Computed values

Task: estimate the rev-vdW-DF2 result for decomposition of adsorbed MoO(CH3)Cl3 to adsorbed MoOCl3 and adsorbed CH3 on the Mo(110) surface (remark: a lower path, on which other bonds change too, may exist; a reactant or product has no intact minimum).
Answer: Mo-C separation at the saddle point for the dissociating bond 2.58 angstrom, magnitude of the imaginary frequency at the transition state in the rigid-slab approximation 25 cm-1 and Bader charge on the adsorbate in the transition state (net) -1.85 e